HSE06 hybrid DFT run on orthorhombic Pd₃Au₄ in #71, (010) surface, 9.8 Å film finished: DOS within ~0.2 eV of E_F = 0.285 states/eV per atom
rVV10 run on monoclinic ordered AtBr₀.₅Cl₂.₅ in #8 finished: hole eff. mass (directional harmonic avg.) = 1.158 m0, Voigt–Reuss–Hill shear modulus = 4.75 GPa, aggregate Young's modulus Y (VRH) = 12.85 GPa, highest zone-center phonon frequency of the computed cell = 284.2 1/cm, ΔH_mix relative to AtCl₃ (Cmc21) and AtBr₃ (Cmc21) = 7.264 meV per atom, ν_VRH = 0.354
DFT-LDA run on orthorhombic CdHg₄SeTe₄ in #44, (010) surface, 9.1 Å film finished: electron affinity (EA) = 4.5 eV
DFT (PBEsol) run on orthorhombic SrLaAu₃ in #63 (remark: without LO-TO splitting) finished: maximum zone-center phonon frequency (no LO-TO splitting) = 140 1/cm